Simulation summary

PET-OMat-S (machine-learned potential) predicts that C14 Laves phase TaFe2 has a heat of formation of -0.2 eV atom⁻¹. In the lab, it shows a formation enthalpy of -13.8 kcal/mol (298 K).